Simulation summary

amorphous In-Ga-Zn oxide (In:Ga:Zn = 1:4:1), O atom (bonded to 3 Ga; 2.67 Å from the defect) at interstitial H (charge -1; as a hydroxyl; nearest metals Zn at 2.4 Å, Ga at 2.4 Å, Ga at 2.4 Å, Ga at 2.5 Å and Ga at 2.7 Å) by LAK on r²SCAN geometries (remark: such values missed their lab check; a learned potential made the glass; metals trap two of the electrons, and in HSE06 such forms are almost never as stable as charge +1; includes a lasting rearrangement of the glass) -> electric quadrupole coupling constant C_Q of the O-17 nucleus 4.49 MHz
In-Ga-O in the amorphous phase (In:Ga at. ratio 3:1), O atom (bonded to 3 In and 1 Ga; 2.92 Å from the defect) at an O vacancy (charge +2; the missing O was bonded to 3 In and 1 Ga; nearest metals In at 2.1 Å, Ga at 2.4 Å, In at 2.5 Å, In at 2.7 Å and Ga at 3.3 Å) by LAK on r²SCAN geometries (remark: such values missed their lab check; a learned potential made the glass) -> electric quadrupole coupling constant C_Q of the O-17 nucleus 1.87 MHz
Ga-Zn-O in the amorphous phase (Ga:Zn at. ratio 2:1), O atom (bonded to 2 Ga and 1 Zn at 1.80 to 1.99 Å) (the lower in coupling of 2 such), quenched structure 3, no defects by LAK on r²SCAN geometries (remark: such values missed their lab check; a learned potential made the glass) -> electric quadrupole coupling constant C_Q of the O-17 nucleus -4.72 MHz
a-InGaZnO (In:Ga:Zn = 1:3:2), O atom (bonded to 3 Ga; 1.80 Å from the defect) at an O vacancy (charge 0; the missing O was bonded to 3 Ga; nearest metals Ga at 1.6 Å, Ga at 2.5 Å, Zn at 2.6 Å, Ga at 2.6 Å and Ga at 3.3 Å) by r2SCAN (remark: such values missed their lab check; a learned potential made the glass) -> electric quadrupole coupling constant C_Q of the O-17 nucleus 5.47 MHz, quadrupole asymmetry parameter η 0.15
Ga-Zn-O in the amorphous phase (Ga:Zn at. ratio 5:1), O atom (bonded to 3 Ga; 3.38 Å from the defect) at interstitial H (charge -1; as a hydroxyl; nearest metals Zn at 2.5 Å, Ga at 2.5 Å, Zn at 2.6 Å, Ga at 2.8 Å and Ga at 3.0 Å) by HSE06 on r²SCAN geometries (remark: such values missed their lab check; a learned potential made the glass; metals trap two of the electrons) -> electric quadrupole coupling constant C_Q of the O-17 nucleus 6.00 MHz
In-Zn-O in the amorphous phase (In:Zn at. ratio 1:2), O atom (bonded to 1 In and 3 Zn; 2.93 Å from the defect) at an O vacancy (charge +2; the missing O was bonded to 1 In and 3 Zn; nearest metals Zn at 2.0 Å, Zn at 2.1 Å, Zn at 2.5 Å, In at 2.8 Å and In at 2.9 Å) by LAK on r²SCAN geometries (remark: such values missed their lab check; a learned potential made the glass; includes a lasting rearrangement of the glass) -> electric quadrupole coupling constant C_Q of the O-17 nucleus -2.38 MHz
a-InGaZnO (In:Ga:Zn = 2:1:3), O atom (bonded to 1 In and 3 Zn; 2.53 Å from the defect) at an O vacancy holding one H (charge -1; as H on metal; the missing O was bonded to 2 In and 2 Zn; nearest metals Zn at 1.5 Å, In at 1.7 Å, Zn at 2.1 Å, In at 2.5 Å and In at 3.5 Å) by r2SCAN (remark: such values missed their lab check; a learned potential made the glass; it may ionize in a larger cell; metals trap two of the electrons, and in HSE06 such forms are almost never as stable as charge +1) -> electric quadrupole coupling constant C_Q of the O-17 nucleus -0.99 MHz, quadrupole asymmetry parameter η 0.81
In-Ga-O in the amorphous phase (In:Ga at. ratio 1:5), O atom (bonded to 3 Ga; 3.64 Å from the defect) at interstitial H (charge +1; as a hydroxyl; nearest metals Ga at 2.3 Å, Ga at 2.5 Å, Ga at 2.6 Å, Ga at 3.0 Å and Ga at 3.2 Å) by LAK on r²SCAN geometries (remark: such values missed their lab check; a learned potential made the glass) -> electric quadrupole coupling constant C_Q of the O-17 nucleus 5.75 MHz
In-Zn-O in the amorphous phase (In:Zn at. ratio 1:1), O atom (bonded to 3 In and 1 Zn; 2.55 Å from the defect) at an O vacancy (charge 0; the missing O was bonded to 1 In and 2 Zn; nearest metals Zn at 1.7 Å, In at 1.8 Å, Zn at 2.3 Å, Zn at 3.4 Å and Zn at 3.5 Å) by r2SCAN (remark: such values missed their lab check; a learned potential made the glass; the structure isn't a minimum in HSE06) -> electric quadrupole coupling constant C_Q of the O-17 nucleus -3.59 MHz, quadrupole asymmetry parameter η 0.53
Ga-Zn-O in the amorphous phase (Ga:Zn at. ratio 1:2), O atom (bonded to 1 Ga and 2 Zn; 3.54 Å from the defect) at interstitial H (charge -1; as a hydroxyl; nearest metals Zn at 2.5 Å, Ga at 2.5 Å, Zn at 2.6 Å, Ga at 2.7 Å and Zn at 2.8 Å) by r2SCAN (remark: such values missed their lab check; a learned potential made the glass; it may ionize in a larger cell; metals trap two of the electrons, and in HSE06 such forms are almost never as stable as charge +1; the sign means little, as η is near 1) -> electric quadrupole coupling constant C_Q of the O-17 nucleus 4.32 MHz, quadrupole asymmetry parameter η 0.98
amorphous In₂O₃, O atom (bonded to 3 In; 3.16 Å from the defect) at interstitial H (charge -1; as H on metal; nearest metals In at 1.9 Å, In at 2.8 Å, In at 2.8 Å, In at 3.1 Å and In at 3.5 Å) by LAK on r²SCAN geometries (remark: such values missed their lab check; a learned potential made the glass; usually not the lowest form at this charge) -> electric quadrupole coupling constant C_Q of the O-17 nucleus 4.90 MHz
a-InGaZnO (In:Ga:Zn = 2:1:2), O atom (bonded to 2 In and 2 Zn; 3.04 Å from the defect) at an O vacancy holding one H (charge -1; as H on metal; the missing O was bonded to 1 In, 1 Ga and 1 Zn; nearest metals Ga at 1.5 Å, Zn at 1.9 Å, In at 2.0 Å, Zn at 3.4 Å and Zn at 3.7 Å) by LAK on r²SCAN geometries (remark: such values missed their lab check; a learned potential made the glass; it may ionize in a larger cell; metals trap two of the electrons, and in HSE06 such forms are almost never as stable as charge +1; the sign means little, as η is near 1) -> electric quadrupole coupling constant C_Q of the O-17 nucleus 1.98 MHz
In-Ga-O in the amorphous phase (In:Ga at. ratio 1:1), O atom (neighbours Ga at 1.86 Å (which has 4 O), In at 2.19 Å (5 O), In at 2.21 Å (6 O), In at 2.45 Å (6 O); 2.72 Å from the defect) at interstitial H (charge -1; as H on metal; nearest metals In at 1.8 Å, In at 2.1 Å, In at 3.1 Å, Ga at 3.3 Å and Ga at 3.3 Å) by HSE06 on r²SCAN geometries (remark: such values missed their lab check; a learned potential made the glass; usually not the lowest form at this charge; includes a lasting rearrangement of the glass) -> electric quadrupole coupling constant C_Q of the O-17 nucleus -3.90 MHz, quadrupole asymmetry parameter η 0.50
a-InGaZnO (In:Ga:Zn = 2:3:1), O atom (bonded to 2 In, 1 Ga and 1 Zn; 3.58 Å from the defect) at interstitial H (charge +1; as a hydroxyl; nearest metals Ga at 2.5 Å, Zn at 2.6 Å, Zn at 2.8 Å, In at 2.9 Å and In at 2.9 Å) by r2SCAN (remark: such values missed their lab check; a learned potential made the glass) -> electric quadrupole coupling constant C_Q of the O-17 nucleus -2.23 MHz, quadrupole asymmetry parameter η 0.62
In-Ga-O in the amorphous phase (In:Ga at. ratio 1:2), O atom (bonded to 2 In and 1 Ga; 3.06 Å from the defect) at an O vacancy holding one H (charge +1; as H on metal; the missing O was bonded to 3 In and 1 Ga; nearest metals Ga at 1.9 Å, In at 2.1 Å, In at 2.3 Å, In at 2.7 Å and In at 3.6 Å) by LAK on r²SCAN geometries (remark: such values missed their lab check; a learned potential made the glass) -> electric quadrupole coupling constant C_Q of the O-17 nucleus 5.44 MHz
In-Ga-O in the amorphous phase (In:Ga at. ratio 2:1), O atom (bonded to 3 In and 1 Ga; 3.99 Å from the defect) at an O vacancy (charge 0; the missing O was bonded to 4 In; nearest metals In at 1.8 Å, In at 1.9 Å, In at 2.4 Å, In at 2.5 Å and Ga at 3.5 Å) by LAK on r²SCAN geometries (remark: such values missed their lab check; a learned potential made the glass) -> electric quadrupole coupling constant C_Q of the O-17 nucleus -2.79 MHz